## Rb2PbSb4Te8 (P2/m, No. 10)
r²SCAN+rVV10 results
net magnetization: 0.0 Bohr magnetons per atom

## MgIn2Te3I2 (P3m1, No. 156)
r²SCAN+rVV10 results
net magnetization: 0.0 Bohr magnetons per atom